{"compound": "PbGe14Si", "space_group": "No. 156", "method": "r²SCAN", "volume per atom [A^3/atom]": 23.7}
{"compound": "UFeS3", "space_group": "No. 63", "method": "HSE", "remark": "doubtful: it relaxed to a cell whose proportions differ from the given one's by over 8%", "volume per atom [A^3/atom]": 19.5}